Task: estimate the DFT-r2SCAN result for the Mn_Mo + C_i defect complex in cubic Mo (#229) (108-site supercell, 1.85 Å apart, sharing 4 host neighbours, C beside 5 Mo).
Answer: relaxation volume difference ΔΩ$_{rel}$ (pair minus sum of isolated defects) -2.7 Å³, largest shift in position of any host atom 0.32 Å, Mn Bader charge 0.29 e, shortest Mn-Mo interatomic distance 2.59 Å, off-centre shift of manganese relative to its lattice site 0.39 Å and C Bader charge -1.48 e

Task: estimate the PBE0-D3(BJ)//ωB97X-D3(BJ) result for the gas-phase conversion of Al(CH$_3$)$_3$ to Al(CH$_3$)$_2$(PH$_2$) via protonolysis by PH$_3$ with release of CH$_4$ (remark: the same calculation in ωB97M-V missed its lab check on activation energies).
Answer: activation enthalpy ΔH‡ at 298 K for the singlet pathway from isolated reactants 61.1 kJ mol⁻¹

Q: What does HSE06 ΔSCF on r2SCAN+rVV10 geometries give for a surface In atom (bonded to 2 P, and to O of the adsorbate; 0.6 Å below the adsorbate-free surface's top heavy atom) beside reacted RuO4 (split into O3Ru (on In and P) and O (on In and P)) on pristine InP (110) facet (coverage 0.68 per nm²) (remark: its lab check passed, but had no case like this; its calibration, in a metal, may not carry over; other products may be lower)?
A: The In 3d5/2 core ionization energy (relative to the vacuum level of the surface with no adsorbate, calibrated using one experimental peak) is 450.05 eV.

Task: estimate the PBEsol on rescaled r2SCAN geometries result for one nitrogen atom introduced into the amorphous Ti$_{35}$Si$_{22}$N$_{43}$ structure (in one cell, at the highest saddle of the easiest endless path, with nearby atoms Si 1.74, Ti 2.12, Ti 2.19, Ti 2.26, Ti 2.46 Å away, without zero-point energy) (remark: not checked against measurements; exchange with the host's own atoms wasn't searched, and may be easier; for H in metallic glasses such barriers are mostly above the measured ones; a learned potential made the glass).
Answer: per-atom permeation barrier relative to gaseous N$_2$ -0.14 eV and activation energy of the diffusion coefficient 2.20 eV

Task: estimate the TASK result for O_N at an interfacial N dangling bond with Si2Ga back-bonds in Si$_3$N$_4$ on the polar faces of Al$_{0.25}$Ga$_{0.75}$N (1.4 Å into the amorphous Si3N4 from interface 1, the metal face, (0001), of Al0.25Ga0.75N against Si3N4) (remark: one site in one model; one charge is only metastable; the defect moves or rebonds away from this site; the same calculation in HSE06 missed its lab check).
Answer: ε(0/-1) − E$_{VBM}$, Al$_{0.25}$Ga$_{0.75}$N 3.70 eV

Q: What does DFT-r2SCAN give for a Ga atom (bonded to 4 O; 3.72 Å from the defect) at interstitial H (charge -1; as a hydroxyl; nearest metals Ga at 2.4 Å, Ga at 2.4 Å, Ga at 2.9 Å, Ga at 3.3 Å and Ga at 3.4 Å) in Ga$_2$O$_3$ in the amorphous phase (remark: such values missed their lab check; a learned potential made the glass; metals trap two of the electrons; includes a lasting rearrangement of the glass)?
A: The ⁷¹Ga NMR quadrupolar coupling parameter C_Q is 25.7 MHz and the EFG tensor asymmetry is 0.11.

Q: What does r2SCAN+rVV10 give for the reaction O-H* + O-Zr(NMe2)3* → (O)2Zr(NMe2)2* + HNMe2 (later ligand exchange; following O-H* + Zr(NMe2)4 → O-Zr(NMe2)3* + HNMe2; the grafted Zr is bonded to two O of the surface) on monoclinic HfO$_2$($\bar{1}$11) ALD starting surface with 2.3 terminal hydroxyls and 2.3 bridging hydroxyls (OH) per nm² (1.31 nm² cell) (remark: not checked against measurements; other bonds change too)?
A: The E$_{rxn}$ to fully separated products is 2.00 eV, the ΔE$_{rxn}$ (adsorbed products, before desorption) is 0.46 eV and the desorption energy E$_{des}$ (gaseous product) is 1.54 eV.

Q: What does DFT-HSE06 give for near-interfacial oxygen vacancy in the HfO$_2$/GaAs(110) system (0.0 Å into the GaAs from interface 1, the upper (110) face of GaAs against HfO2, at a site bonded to 1 Ga + 1 Hf) (remark: one site in one model; this method missed its lab check)?
A: The isotropic Ga-69 hyperfine coupling constant of the atom with the largest spin density, charge state +1 is 551.8 MHz.

Task: estimate the r2SCAN+rVV10 result for the reaction O-InMe2* + H2O2 → O-InMe(OMe)* + H2O (oxidant's insertion; following O-H* + InMe3 → O-InMe2* + CH4; the grafted In is bonded to one O and one OH of the surface) on hydroxylated bixbyite In2O3(111), with 3.4 bridging OH per nm² (1.78 nm² cell) (remark: other bonds change too).
Answer: zero-point vibrational contribution to the activation energy out of the adsorbed precursor state -0.08 eV, difference in zero-point energy between the transition state and the separated reactants -0.01 eV and zero-point vibrational contribution to the energy of reaction, from isolated reactants to isolated products 0.01 eV

Q: What does DFT-HSE06 give for the hydrogen–tin complex ($\mathrm{H_{i}}$–$\mathrm{Sn_{Zn}}$) in zincite (ZnO) (net spin 0 μB at charge +3 and 1 μB at charge +2, in a metastable form at charge +3) (remark: one charge is never the lowest (negative U); the pair isn't bound at some charges; one vibration describes it poorly; from an extrapolated curve; such values missed their lab check)?
A: The Huang–Rhys factor on the q = +2 potential energy surface, starting from the q = +3 structure is 17.

Q: What does r2SCAN on HSE06 geometries give for the strontium–carbon complex (SrHf–CO) in ordered Hf$_{0.5}$Zr$_{0.5}$O$_2$ (#7) (polar orthorhombic phase, Hf and Zr in alternate (001) planes, charge +1, spin 1/2, on the O site with 2 Hf and 2 Zr at a mean 2.19 Å, about C1 symmetry, nucleus: O with 1 C at 1.39 Å, 2 Hf at 2.18 to 2.34 Å and 1 Zr at 2.31 Å, 1.39 Å from the atom with the most spin) (remark: this charge is never the stable one)?
A: The ¹⁷O quadrupolar coupling constant C$_Q$ is -6.69 MHz and the Voronoi spin population of the atom is 0.084 electrons.

Q: What does a mean-field microkinetic model on rev-vdW-DF2 (worse than guessing on published processes) give for AB-type thermal ALD of Ir on the Ir(111) surface (A = Ir(hfac)(CO)$_2$, B = N$_2$H$_4$) (doses: 10 Pa for 2 s then 100 Pa for 10 s, with 5 s purges, hfac: hexafluoroacetylacetonate) (remark: this model missed its lab check; the model has no sink for the precursor's carbon, so any that stays limits growth; no growth of Ir, with solid C favoured; that may be false, as this functional puts deposition too far uphill)?
A: The net growth per cycle of iridium at a deposition temperature of 100 °C is 0.0057 atoms/nm².

Q: What does r2SCAN+rVV10 give for a shorted capacitor of polar (Pca21) HfO2 (001) between Mo(110) electrodes (8 cation planes thick, bcc Mo strained to fit the film, abrupt single-domain model, polarization counted from cubic fluorite, with 1 O removed for each outermost cation at its top interface, polarized toward the top interface) (remark: not checked against measurements)?
A: The polarization along the film normal for the mid-film structure at zero electric field, with respect to cubic fluorite is 44.3 μC/cm², the D at the film center is 41.6 μC/cm², the mid-film strain along the film normal, referenced to bulk with identical in-plane lattice constants is 0.4 % and the average out-of-plane polar cation–anion displacement in the bulk is 0.29 Å.

Task: estimate the RPBE result for a Ge dangling bond (backed by three Ge) near the interface of Al2O3 on Ge(001) (0.7 Å into the Ge from interface 1, the upper (001) face of Ge against Al2O3, total charge 0, reaction: Ge• + NH3 → Ge-NH2 + H) (remark: one path at one site in one model; the bonds that change differ from those named; the released atom ends up bonded, not free; a carrier stays in the bands, so the reacting atoms have another charge; not checked against measurements).
Answer: forward activation energy 1.17 eV, barrier height for the reverse reaction 1.65 eV and energy of reaction (final minus initial state) -0.48 eV

Q: What does DFT-r2SCAN give for an O atom (bonded to 4 Zn; 2.92 Å from the defect) at an O vacancy holding one H (charge +1; as H on metal; the missing O was bonded to 1 Ga and 3 Zn; nearest metals Zn at 1.8 Å, Zn at 1.9 Å, Zn at 2.8 Å, Ga at 3.0 Å and Zn at 3.2 Å) in amorphous gallium-zinc oxide (1:2 Ga:Zn) (remark: such values missed their lab check; a learned potential made the glass; includes a lasting rearrangement of the glass)?
A: The ¹⁷O C_Q is 1.81 MHz and the EFG tensor asymmetry is 0.28.

Task: estimate the DD-PBE0 on HSE06 geometries result for platinum at the gallium position (PtGa) in wurtzite GaN (charge +1, spin 1, about Cs symmetry, nucleus: Ga with 4 N at 1.93 to 1.96 Å, 3.18 Å from the atom with the most spin, mean of 2 alike) (remark: the ground state is unsure; the isotropic part lacks core polarization).
Answer: isotropic hf interaction constant a of ⁶⁹Ga -3.04 MHz and dipolar hyperfine coupling T(⁶⁹Ga) (A∥ = A$_{iso}$ + 2T) -1.16 MHz